Simulation summary

ordered W₀.₇₅Mo₀.₂₅Se₃ (P4) / PBE+U / conduction-band effective mass: 0.31 m_e
CsScSeTe (Fmmm), on the lattice of CsAlSeTe / DFT-PBE / conduction-band effective mass: 0.90 m_e
LiOH (P4/nmm), under biaxial strain of +1% in the (001) plane / DFT (LDA) / conduction-band effective mass: 0.67 m_e
Zn₆SeTe₅ (P3m1), ε = +2% along [11̄00], all other strain components zero / DFT-PBEsol / conduction-band effective mass: 0.10 m_e
Ga₂Al₂PAs₃ (Cm), +1% uniaxial strain parallel to [100] / DFT-PBEsol / conduction-band effective mass: 0.08 m_e
T1-phase NaNbO₃, (001) biaxial strain, ε_∥ = -4.5%, ε_⊥ = 0 / DFT-PBEsol / conduction-band effective mass: 0.44 m_e
ordered Zr₀.₇₅Ti₀.₂₅O₂ (Amm2), at 4 GPa / DFT-PBEsol / conduction-band effective mass: 1.21 m_e
GeBiSb₃Te₇ (P3m1) / DFT-r2SCAN / conduction-band effective mass: 0.20 m_e
Li2TaNbO6 (R-3), +1.5% uniaxial strain along [0001] / DFT-PBE / conduction-band effective mass: 0.62 m_e
ordered Sn₀.₅Ge₀.₅Se (Pmn2₁) / WC (remark: doubtful) / conduction-band effective mass: 0.22 m_e
Sc₂YAlO₆ (P6̄m2) / TPSS / conduction-band effective mass: 0.63 m_e
KLiNb₂O₆ (R3m), under biaxial strain of +1.6% in the (0001) plane / DFT-PBEsol / conduction-band effective mass: 1.77 m_e
Sc₃GaAl₄O₁₂ (R3) / DFT-PBEsol / conduction-band effective mass: 0.62 m_e
double perovskite MgLa₂TiO₆, +2.25% shear deformation between [010] and [100] / DFT (LDA) (remark: doubtful) / conduction-band effective mass: 2.09 m_e
GeSc₂Se₂Te₂ (I4̄m2), under biaxial strain of +1% in the (001) plane / DFT-PBE / conduction-band effective mass: 0.50 m_e
TaNbO₅ (P2/m), at 20 GPa / DFT-PBE / conduction-band effective mass: 0.98 m_e